At the HSE06 + SOC level, TiGeTe₆ (space group C2/m, monoclinic) shows an intrinsic S at 600 K of -12 μV K⁻¹ and an intrinsic S at 900 K of 3 μV K⁻¹.
At the r2SCAN + SOC level, α-arsenic triselenide shows an intrinsic S at 900 K of 1 μV K⁻¹.
At the HSE06 + SOC level, LaY₂In₃Te₆ (space group C2/m, monoclinic) shows a Seebeck coefficient S of the undoped material in its most conductive direction at 300 K of 50 μV K⁻¹, a Seebeck coefficient S of the undoped material in its most conductive direction at 600 K of 6 μV K⁻¹, a Seebeck coefficient S of the undoped material in its most conductive direction at 900 K of -6 μV K⁻¹ and a thermoelectric power of the undoped crystal along its second-best conducting axis at 900 K of 14 μV K⁻¹.
At the HSE06 + SOC level, Ca₅P₃F (space group P6₃/mcm, hexagonal) shows an intrinsic S at 900 K of 538 μV K⁻¹.